crystal & space group & system & theory & relative energy vs. R3c ordering [meV per atom] \\
\hline
ZnPbO3 & R32 & R32 order with 57% unlike pairs & HSE06 & 8.644 \\